amorphous InGaZnO4 of low density (5.53 g/cm³), Zn atom (neighbours O at 1.93, 1.98, 2.06 and 2.13 Å; nearest metal Zn at 2.80 Å; 3.3 Å from the defect) at interstitial H (charge +1; as a hydroxyl; nearest metals In at 2.5 Å, Zn at 2.6 Å, Zn at 2.8 Å, Ga at 2.9 Å and Zn at 3.2 Å) / HSE06 on r2SCAN geometries (remark: such values missed their lab check; a learned potential made the glass) / ⁶⁷Zn NMR quadrupolar coupling parameter C_Q 33.9 MHz / η (EFG) 0.57